Simulation summary

According to DFT (PBE), Mg4In2SbAs [P4/mmm] (remark: doubtful) has an average DOS within approximately ±0.2 eV of the Fermi level of 0.445 states/eV per atom. According to rVV10, SnTe4Ti [No. 156] has an average DOS within approximately ±0.2 eV of the Fermi level of 0.649 states/eV per atom. According to DFT (r2SCAN), CoNiRu [No. 107] has an average DOS within approximately ±0.2 eV of the Fermi level of 1.096 states/eV per atom, a Fermi-surface average of vF of 3.461 10⁵ m/s, a spin polarization near the Fermi level of -13.92 % and a largest local spin magnetic moment μ_spin of 1.805 μ_B. According to LAK, MoN3Ti2 [No. 71] (under 12 GPa) has an average DOS within approximately ±0.2 eV of the Fermi level of 0.390 states/eV per atom.